Computed values

Q: What does vdW-DF-cx give for KBiO2 (P4mm) (remark: doubtful)?
A: The mh* (harmonic average over directions) is 1.408 m_e.

Task: estimate the DFT-PBE result for CdHgSSe (R3m).
Answer: softest optical mode frequency at q = 0 (negative if unstable) 27.73 cm^-1